{"compound": "WMo3S8", "space_group": "P-6m2", "system": "-1.5% uniaxial strain along [11-20]", "method": "GFN1-xTB (tight binding)", "hole mass (harmonic mean over directions) [m_e]": 1.022}
{"compound": "zinc indium aluminum oxide (ZnInAlO4)", "space_group": "Imma, orthorhombic", "system": "-1.5% [010] uniaxial strain", "method": "r²SCAN", "remark": "doubtful", "hole mass (harmonic mean over directions) [m_e]": 1.383}
{"compound": "zinc(II) chloride", "space_group": "Ibam, orthorhombic", "method": "GGA-PBEsol", "remark": "doubtful", "hole mass (harmonic mean over directions) [m_e]": 1.169}
{"compound": "Ge1 Si6", "space_group": "R3m, rhombohedral", "system": "+2% biaxial strain parallel to (0001), zero out-of-plane strain", "method": "TPSS", "hole mass (harmonic mean over directions) [m_e]": 0.220}
{"compound": "Li1 Na1 Nb1 O6 Ta1", "space_group": "C2, monoclinic", "system": "-1.5% strain along the [001] axis, no transverse cell relaxation", "method": "GGA-PBE", "hole mass (harmonic mean over directions) [m_e]": 1.944, "energy relative to the unstrained cell [meV/atom]": 1.207, "uniaxial stress, positive in tension [GPa]": -1.546}
{"compound": "tungsten molybdenum telluride (WMoTe4)", "space_group": "P-6m2, hexagonal", "method": "rev-vdW-DF2", "remark": "doubtful", "hole mass (harmonic mean over directions) [m_e]": 1.432}
{"compound": "Ge1 Mg2 O6 Sn1", "space_group": "R3, rhombohedral", "system": "+2% biaxial strain parallel to (11-20), zero out-of-plane strain", "method": "PBE+D3(BJ)", "remark": "doubtful", "hole mass (harmonic mean over directions) [m_e]": 2.033}
{"compound": "zinc-blende SiGe", "system": "+2% [111] uniaxial strain", "method": "GGA-PBEsol", "hole mass (harmonic mean over directions) [m_e]": 0.140, "energy relative to the unstrained cell [meV/atom]": 4.217, "uniaxial stress, positive in tension [GPa]": 3.144}
{"compound": "HfGeSi2O8", "space_group": "P3m1", "system": "at 1.5 GPa", "method": "BLYP", "hole mass (harmonic mean over directions) [m_e]": 1.701}
{"compound": "SiO2", "space_group": "P6322", "system": "+1.2% biaxial strain in the (0001) plane", "method": "GGA-PBEsol", "remark": "doubtful", "hole mass (harmonic mean over directions) [m_e]": 1.654}
{"compound": "Mo3 S4 Se4 W1", "space_group": "Pm, monoclinic", "system": "-1% (001) biaxial strain", "method": "PBE+D3(BJ)", "hole mass (harmonic mean over directions) [m_e]": 0.915, "energy relative to the unstrained cell [meV/atom]": 3.148, "mean in-plane stress, positive in tension [GPa]": -2.601}
{"compound": "barium tin tetrafluoride", "space_group": "P2_1, monoclinic", "method": "GGA-PBE", "hole mass (harmonic mean over directions) [m_e]": 3.104}
{"compound": "indium gallium aluminum nitride (InGa5Al2N8)", "space_group": "Cm, monoclinic", "method": "PBE+D4", "hole mass (harmonic mean over directions) [m_e]": 0.574}
{"compound": "titanium tin sulfide (TiSn3S8)", "system": "two-dimensional crystal", "method": "r²SCAN", "hole mass (harmonic mean over directions) [m_e]": 0.347}
{"compound": "K2TaNbO6", "space_group": "P4/mmm", "system": "at 8 GPa", "method": "WC", "remark": "doubtful", "hole mass (harmonic mean over directions) [m_e]": 1.433}
{"compound": "strontium hafnium zirconium oxide (Sr2HfZrO6)", "space_group": "P2_1/c, monoclinic", "system": "+1.6% (001) biaxial strain", "method": "LDA", "remark": "doubtful", "hole mass (harmonic mean over directions) [m_e]": 6.364}
{"compound": "S1 Se3 Sn1 Zr1", "space_group": "P3m1, trigonal", "system": "-1.2% (0001) biaxial strain", "method": "r²SCAN+D3(BJ)", "hole mass (harmonic mean over directions) [m_e]": 0.518, "energy relative to the unstrained cell [meV/atom]": 3.459, "mean in-plane stress, positive in tension [GPa]": -1.823}
{"compound": "O6 Sc2 Si1 Zn1", "space_group": "P2_1/c, monoclinic", "system": "applied [100]–[010] shear of +0.75%", "method": "GGA-PBEsol", "remark": "doubtful", "hole mass (harmonic mean over directions) [m_e]": 3.015}
{"compound": "indium gallium selenide (InGaSe2)", "space_group": "R3m, rhombohedral", "method": "LDA", "remark": "doubtful: the gap is so narrow that the bands may be inverted", "hole mass (harmonic mean over directions) [m_e]": 0.104}
{"compound": "indium gallium aluminum oxide (InGaAl2O6)", "space_group": "R3, rhombohedral", "method": "LDA", "remark": "doubtful", "hole mass (harmonic mean over directions) [m_e]": 2.027}
{"compound": "gallium indium oxide (GaIn3O6)", "space_group": "Pm, monoclinic", "system": "+3% [100] uniaxial strain", "method": "optB88-vdW", "remark": "doubtful", "hole mass (harmonic mean over directions) [m_e]": 2.023}
{"compound": "zinc-blende boron monoarsenide", "system": "under 3 GPa pressure", "method": "MS2", "hole mass (harmonic mean over directions) [m_e]": 0.256}
{"compound": "B2 Ga1 In1 N4", "space_group": "P-42m, tetragonal", "method": "GGA-PBE", "hole mass (harmonic mean over directions) [m_e]": 0.477, "shear modulus (Hill average) [GPa]": 131.2, "Young's modulus (Hill average) [GPa]": 328.7, "elastic constant C11 [GPa]": 333.1, "elastic constant C12 [GPa]": 153.3}
{"compound": "ditantalum pentoxide", "space_group": "Pmmn, orthorhombic", "method": "mBJ", "remark": "doubtful", "hole mass (harmonic mean over directions) [m_e]": 2.829}